DFT results

Within DFT-r2SCAN, orthorhombic BaNi2Si2 (space group Cmcm) is found to have a phonon energy ħω below which 50% of the resistivity ρ(77 K) arises of 14 meV.

Within HSE06+SOC, electrons in wurtzite GaN is found to have a Seebeck coefficient (1e+18 cm⁻³ doping, 600 K) of -381 μV K⁻¹, a Seebeck coefficient (1e+19 cm⁻³ doping, 600 K) of -193 μV K⁻¹ and a Seebeck coefficient (1e+20 cm⁻³ doping, 600 K) of -61 μV K⁻¹.